Relaxed structures from a DFT study of Si on Al's site next to a vacancy of Al in LaAlO3 (R-3c)

They can include metastable forms and reference structures, such as a clean host or a free molecule. Learned potentials proposed many of the starting structures, and made any amorphous part.

A periodic cell (Al30La32O96Si, charge -2), relaxed in HSE06:
159
Lattice="0 0 -13.0697 0 -12.3752 4.3566 -10.7172 6.1876 4.3566" pbc="T T T"
O -2.894 0.015 -9.851
O -1.24 -7.129 -9.801
La -2.683 -4.625 -9.79
O -0.195 -4.64 -9.821
O -1.263 -2.17 -9.82
La -5.357 -0.01 -9.794
O -6.597 2.153 -9.799
La -0.02 -0.012 -9.615
Al -0.002 -3.132 -8.738
O -1.519 0.687 -7.709
O -1.433 -8.669 -7.631
O -2.494 -6.203 -7.614
La -0.007 -6.192 -7.608
O -4.126 -4.061 -7.635
O -6.786 -3.701 -7.616
O -1.452 -3.738 -7.637
O -5.168 -1.551 -7.629
La -2.543 -1.461 -7.553
O -6.809 0.599 -7.623
O -4.157 0.949 -7.645
La -10.716 3.119 -7.625
O -7.844 3.094 -7.632
O -9.452 5.268 -7.613
Al -0.001 -9.285 -6.539
Al -8.038 -4.643 -6.533
Al -2.68 -4.647 -6.532
Al -5.364 -0.001 -6.54
O -1.233 -10.194 -5.46
O -3.922 -9.869 -5.453
O -5.564 -7.73 -5.451
O -0.169 -7.74 -5.46
La -5.36 -3.086 -5.47
La -0.012 -2.942 -5.512
O -9.271 3.707 -5.474
La -2.658 -7.732 -5.438
O -9.273 -5.561 -5.421
O -3.926 -5.591 -5.438
O -1.237 -5.25 -5.448
O -6.597 -5.231 -5.427
O -8.229 -3.086 -5.446
O -2.903 -3.128 -5.429
O -1.367 -0.981 -5.37
O -6.614 -0.943 -5.448
O -9.285 -0.6 -5.431
O -3.964 -0.611 -5.437
O -5.576 1.548 -5.444
La -8.035 1.554 -5.439
Al -2.71 -10.807 -4.385
Al -10.715 -6.185 -4.352
Al -5.363 -6.187 -4.355
Al -8.037 -1.55 -4.353
Al -2.718 -1.566 -4.329
La -0.005 -0.002 -3.491
La -5.358 -9.28 -3.255
O -2.504 -9.255 -3.271
O -4.125 -7.124 -3.266
O -6.795 -6.797 -3.268
O -1.448 -6.789 -3.278
La -8.057 -4.653 -3.29
O -10.528 -4.628 -3.266
La -2.669 -4.646 -3.277
O -6.797 -2.507 -3.261
O -9.465 -2.165 -3.257
O -4.129 -2.157 -3.261
O -7.827 -0.016 -3.257
La -5.344 0.024 -3.282
O -9.46 2.103 -3.293
O -6.801 2.496 -3.268
O -10.545 4.517 -3.335
La -0.013 -9.417 -3.192
O -5.176 -4.647 -3.237
O -1.457 -2.501 -3.224
O -2.52 0.007 -3.245
O -4.13 2.175 -3.244
La -8.179 4.694 -3.192
Al -8.032 -7.735 -2.182
Al -2.683 -7.732 -2.175
Al -5.357 -3.087 -2.183
Al -0.002 -3.094 -2.176
Al -8.036 1.544 -2.182
La -2.542 -10.904 -1.158
O -3.923 -8.673 -1.088
O -6.599 -8.336 -1.108
O -1.253 -8.286 -1.068
La -5.354 -6.214 -1.091
O -2.886 -6.171 -1.101
O -8.183 -6.114 -1.076
O -1.249 -4.034 -1.077
O -9.196 -3.729 -1.083
O -3.949 -3.695 -1.075
O -5.566 -1.559 -1.092
O -0.172 -1.561 -1.063
La -8.042 -1.528 -1.09
La -2.652 -1.533 -1.09
O -9.267 0.593 -1.081
O -3.932 0.609 -1.084
O -6.597 0.933 -1.09
O -8.215 3.07 -1.089
La -5.361 3.089 -1.107
O -0.167 -10.693 -1.039
O -6.66 -4.06 -1.049
Al -5.363 -9.276 -0.002
Si -8 -4.624 -0.028
Al -2.682 -4.641 0.001
Al -10.714 -0.005 0.001
Al -5.36 -0.005 -0.002
Al -8.008 4.62 0.024
O -6.8 -5.53 1.019
O -9.273 -5.184 0.959
O -7.815 -3.136 1.018
O -1.435 -9.869 1.125
O -5.164 -7.71 1.076
La -2.688 -7.744 1.081
O -1.44 -5.593 1.084
O -4.113 -5.249 1.092
La -5.335 -3.093 1.11
O -2.494 -3.1 1.086
O -9.473 -0.969 1.086
O -4.117 -0.95 1.071
O -6.803 -0.62 1.078
O -1.437 -0.623 1.079
O -10.528 1.522 1.117
La -8.057 1.548 1.08
O -5.166 1.535 1.097
La -2.665 1.535 1.085
O -6.786 3.685 1.084
O -9.467 4.005 1.106
Al -2.679 -10.826 2.18
Al -5.35 -6.182 2.179
Al 0 -6.188 2.178
Al -8.041 -1.542 2.175
Al -2.681 -1.546 2.176
Al -5.359 3.093 2.177
La -8.154 -4.719 3.236
O -5.571 -4.643 3.249
O -3.94 -2.493 3.243
O -6.602 -2.149 3.247
O -1.261 -11.436 3.292
O -2.878 -9.28 3.276
La -0.004 -9.306 3.263
O -6.568 -7.124 3.262
O -9.184 -6.861 3.342
O -3.911 -6.787 3.265
O -9.256 -2.461 3.266
La -10.713 0.01 3.256
O -8.223 0.011 3.255
O -9.283 2.479 3.274
La -8.063 4.65 3.264
Al -2.68 -7.737 4.356
Al -10.713 -3.054 4.379
Al -5.36 -3.097 4.351
Al -8.038 1.547 4.356
O -4.12 -8.344 5.441
La -5.356 -6.185 5.441
La -8.026 -1.561 5.44
O -9.477 0.941 5.444
O -7.816 -6.204 5.493
O -9.453 -4.025 5.456
O -10.508 -1.543 5.457

A periodic cell (Al30La32O96Si, charge -2), relaxed in DD-r2SCAN (22.6% exact exchange):
159
Lattice="0 0 -13.0462 0 -12.3347 4.3487 -10.6821 6.1673 4.3487" pbc="T T T"
La 0.001 -3.062 -11.96
O -1.255 -7.073 -9.784
La -2.676 -4.61 -9.773
O -0.158 -4.625 -9.802
O -1.274 -2.194 -9.807
La -5.339 -0.01 -9.776
O -2.85 0.014 -9.829
O -6.594 2.179 -9.782
La -0.021 -0.011 -9.611
Al -0.002 -3.12 -8.723
O -1.494 0.714 -7.698
O -1.409 -8.611 -7.619
O -2.521 -6.182 -7.6
La -0.007 -6.167 -7.594
O -4.097 -4.018 -7.62
O -1.429 -3.756 -7.625
O -6.749 -3.718 -7.604
O -5.189 -1.545 -7.614
O -6.768 0.628 -7.61
O -4.122 0.916 -7.629
O -7.851 3.084 -7.616
O -9.406 5.278 -7.6
La -2.53 -1.453 -7.544
Al 0 -9.252 -6.527
Al -8.011 -4.626 -6.521
Al -2.672 -4.629 -6.522
Al -5.345 0 -6.527
O -1.249 -10.13 -5.455
La -5.34 -3.075 -5.46
La -0.01 -2.922 -5.498
O -9.256 3.725 -5.462
O -3.928 -9.868 -5.443
O -5.509 -7.703 -5.441
La -2.652 -7.705 -5.429
O -0.136 -7.715 -5.448
O -9.26 -5.516 -5.415
O -3.931 -5.539 -5.429
O -1.253 -5.265 -5.437
O -6.593 -5.244 -5.419
O -8.166 -3.076 -5.434
O -2.858 -3.113 -5.423
O -6.61 -0.907 -5.436
O -1.377 -0.945 -5.356
O -9.272 -0.629 -5.422
O -3.969 -0.638 -5.424
La -8.007 1.549 -5.429
O -5.524 1.547 -5.437
Al -2.7 -10.77 -4.377
Al -10.68 -6.164 -4.344
Al -5.344 -6.166 -4.347
Al -2.709 -1.56 -4.321
Al -8.011 -1.543 -4.345
La -0.005 -0.001 -3.466
O -2.533 -9.224 -3.268
O -4.093 -7.068 -3.261
O -6.756 -6.804 -3.263
O -1.424 -6.795 -3.27
O -10.524 -4.614 -3.256
La -8.028 -4.635 -3.285
La -2.658 -4.629 -3.272
O -6.758 -2.467 -3.253
O -9.418 -2.187 -3.252
O -4.097 -2.181 -3.255
O -7.839 -0.014 -3.252
La -5.328 0.024 -3.275
O -9.413 2.131 -3.284
O -6.759 2.455 -3.262
O -10.542 4.507 -3.333
La -0.014 -9.389 -3.192
La -5.337 -9.251 -3.248
O -5.196 -4.63 -3.233
O -1.432 -2.465 -3.223
O -2.546 0.004 -3.233
O -4.098 2.195 -3.242
La -8.154 4.679 -3.191
Al -8.006 -7.709 -2.178
Al -2.673 -7.706 -2.172
Al -5.34 -3.077 -2.178
Al -0.001 -3.084 -2.172
Al -8.01 1.541 -2.177
La -2.527 -10.872 -1.152
O -3.93 -8.609 -1.086
O -6.597 -8.333 -1.1
O -1.265 -8.293 -1.069
La -5.333 -6.193 -1.089
O -2.84 -6.151 -1.098
O -8.122 -6.091 -1.078
O -1.262 -3.99 -1.076
O -9.185 -3.741 -1.077
O -3.953 -3.715 -1.075
O -5.512 -1.553 -1.09
O -0.141 -1.552 -1.065
La -8.018 -1.52 -1.088
La -2.647 -1.528 -1.088
O -9.255 0.621 -1.081
O -3.936 0.639 -1.08
O -6.593 0.9 -1.088
O -8.151 3.06 -1.084
La -5.345 3.081 -1.104
O -0.13 -10.662 -1.032
O -6.655 -4.014 -1.046
Al -5.345 -9.245 -0.001
Si -7.974 -4.608 -0.028
Al -2.674 -4.625 0
Al -10.679 -0.004 0.001
Al -5.343 -0.004 -0.001
Al -7.981 4.606 0.024
O -6.761 -5.482 1.015
O -9.23 -5.194 0.953
O -7.825 -3.126 1.019
O -1.416 -9.867 1.119
O -5.181 -7.687 1.078
La -2.679 -7.719 1.079
O -1.418 -5.542 1.082
O -4.084 -5.261 1.088
La -5.32 -3.081 1.108
O -2.522 -3.089 1.082
O -9.421 -0.932 1.083
O -4.087 -0.916 1.071
O -6.762 -0.648 1.077
O -1.415 -0.647 1.078
O -10.526 1.52 1.113
La -8.029 1.544 1.079
O -5.185 1.532 1.096
La -2.658 1.533 1.083
O -6.745 3.707 1.083
O -9.415 3.963 1.108
Al -2.671 -10.79 2.176
Al -5.334 -6.162 2.174
Al 0 -6.167 2.174
Al -8.014 -1.537 2.171
Al -2.673 -1.541 2.172
Al -5.341 3.084 2.174
La -8.136 -4.706 3.231
O -5.515 -4.625 3.241
O -3.942 -2.453 3.241
O -6.597 -2.169 3.242
La -10.678 0.007 3.249
O -8.161 0.012 3.25
O -1.271 -11.425 3.284
La -0.003 -9.271 3.258
O -2.834 -9.248 3.268
O -6.567 -7.069 3.255
O -9.173 -6.867 3.338
O -3.917 -6.794 3.26
O -9.244 -2.42 3.262
O -9.271 2.443 3.271
La -8.033 4.634 3.259
Al -2.671 -7.71 4.348
Al -5.343 -3.086 4.343
Al -8.011 1.543 4.349
Al -10.678 -3.044 4.372
O -4.088 -8.347 5.432
La -5.34 -6.162 5.431
La -8 -1.554 5.43
O -10.511 -1.536 5.447
O -9.427 0.907 5.434
O -7.826 -6.18 5.479
O -9.408 -3.978 5.452

A periodic cell (Al30La32O96Si, charge -2), relaxed in r2SCAN:
159
Lattice="0 0 -13.1111 0 -12.3986 4.3704 -10.7375 6.1993 4.3704" pbc="T T T"
O -0.173 -4.647 -9.855
O -1.276 -2.191 -9.85
O -2.879 0.017 -9.882
O -1.256 -7.119 -9.832
La -2.69 -4.634 -9.822
La -5.368 -0.01 -9.825
O -6.623 2.181 -9.83
La -0.021 -0.01 -9.655
Al -0.002 -3.137 -8.766
O -1.422 -8.667 -7.659
O -4.122 -4.05 -7.661
O -1.441 -3.766 -7.662
O -6.808 0.619 -7.65
O -1.507 0.703 -7.738
O -4.15 0.929 -7.667
O -7.879 3.098 -7.652
O -2.521 -6.215 -7.635
La -0.006 -6.2 -7.632
O -6.788 -3.729 -7.642
O -5.202 -1.554 -7.65
La -2.544 -1.461 -7.58
La -10.736 3.123 -7.65
O -9.459 5.294 -7.64
Al -0.001 -9.301 -6.559
Al -8.053 -4.651 -6.554
Al -2.685 -4.653 -6.554
Al -5.373 0 -6.56
O -1.25 -10.191 -5.48
O -3.943 -9.906 -5.467
O -0.149 -7.753 -5.478
O -5.551 -7.741 -5.471
La -2.665 -7.744 -5.455
O -3.946 -5.577 -5.455
O -1.254 -5.279 -5.462
O -8.222 -3.09 -5.465
La -5.368 -3.091 -5.488
O -2.885 -3.129 -5.451
La -0.012 -2.939 -5.527
O -6.639 -0.921 -5.464
La -8.049 1.557 -5.456
O -5.565 1.555 -5.466
O -9.3 3.736 -5.49
O -9.303 -5.552 -5.441
O -6.622 -5.258 -5.443
O -1.378 -0.96 -5.385
O -9.315 -0.619 -5.446
O -3.983 -0.629 -5.45
Al -2.715 -10.826 -4.399
Al -10.735 -6.196 -4.366
Al -5.372 -6.198 -4.368
Al -8.053 -1.551 -4.367
Al -2.724 -1.568 -4.342
La -0.005 -0.001 -3.489
La -5.366 -9.299 -3.264
O -2.531 -9.275 -3.28
O -4.119 -7.118 -3.28
O -6.796 -6.831 -3.279
O -1.437 -6.822 -3.287
La -8.07 -4.66 -3.301
La -2.672 -4.654 -3.288
O -10.567 -4.64 -3.271
O -6.798 -2.493 -3.273
O -9.471 -2.19 -3.268
O -4.124 -2.183 -3.271
O -7.866 -0.016 -3.265
La -5.356 0.025 -3.291
O -9.467 2.128 -3.305
O -4.124 2.195 -3.261
O -6.799 2.477 -3.278
O -10.583 4.529 -3.345
La -0.013 -9.437 -3.206
O -5.209 -4.657 -3.245
O -1.446 -2.489 -3.24
O -2.546 0.003 -3.249
La -8.196 4.704 -3.206
Al -8.047 -7.749 -2.189
Al -2.687 -7.746 -2.183
Al -5.367 -3.092 -2.189
Al -0.001 -3.099 -2.183
Al -8.052 1.549 -2.188
La -2.541 -10.927 -1.159
O -3.945 -8.664 -1.091
O -6.626 -8.366 -1.104
O -1.267 -8.322 -1.07
La -5.361 -6.225 -1.094
O -2.869 -6.181 -1.107
O -8.177 -6.123 -1.085
O -6.684 -4.043 -1.051
O -1.263 -4.019 -1.081
O -9.229 -3.75 -1.082
O -3.969 -3.72 -1.076
O -5.555 -1.558 -1.099
O -0.154 -1.558 -1.073
La -8.059 -1.528 -1.094
La -2.66 -1.536 -1.093
O -9.298 0.616 -1.085
O -3.952 0.634 -1.086
O -6.623 0.918 -1.09
O -8.208 3.08 -1.094
La -5.372 3.097 -1.111
O -0.146 -10.715 -1.043
Al -5.373 -9.293 -0.002
Si -8.016 -4.632 -0.028
Al -2.687 -4.649 0
Al -10.734 -0.004 0.001
Al -5.37 -0.004 -0.002
Al -8.022 4.63 0.025
O -6.801 -5.522 1.02
O -9.283 -5.213 0.96
O -7.854 -3.142 1.027
O -1.427 -9.909 1.125
La -2.693 -7.759 1.085
O -5.195 -7.728 1.085
O -1.43 -5.584 1.085
O -4.109 -5.28 1.094
La -5.347 -3.097 1.114
O -2.521 -3.107 1.092
O -9.477 -0.949 1.087
O -4.113 -0.934 1.072
O -6.802 -0.642 1.082
O -1.427 -0.643 1.083
O -10.568 1.526 1.121
O -5.198 1.537 1.104
La -2.671 1.54 1.088
La -8.071 1.551 1.084
O -6.786 3.712 1.085
O -9.471 3.992 1.111
Al -2.685 -10.846 2.187
Al -5.361 -6.194 2.186
Al 0 -6.199 2.185
Al -8.056 -1.545 2.182
Al -2.686 -1.548 2.183
Al -5.369 3.1 2.184
La -8.175 -4.73 3.247
O -1.273 -11.472 3.303
O -2.862 -9.295 3.282
La -0.003 -9.32 3.274
O -6.595 -7.115 3.272
O -3.932 -6.817 3.279
O -5.557 -4.648 3.256
O -3.957 -2.475 3.257
O -9.287 -2.442 3.278
O -6.627 -2.17 3.26
La -10.734 0.008 3.265
O -8.216 0.014 3.263
O -9.314 2.468 3.289
La -8.076 4.659 3.275
O -9.215 -6.888 3.356
Al -2.685 -7.75 4.369
Al -10.733 -3.058 4.394
Al -5.37 -3.102 4.365
Al -8.053 1.551 4.37
O -4.114 -8.381 5.459
O -7.852 -6.215 5.511
La -5.367 -6.194 5.458
O -9.461 -4.013 5.474
La -8.041 -1.562 5.457
O -10.552 -1.547 5.478
O -9.482 0.921 5.461
